La₂Y₂Sc₃AlO₁₂ (No. 81) was studied in GGA-PBEsol (remark: doubtful: the cell and its end members may not have kept one structure), where its mixing enthalpy with respect to I4̄2m LaYAl₂O₆ and I4̄2m LaYSc₂O₆ equals 8.905 meV atom⁻¹.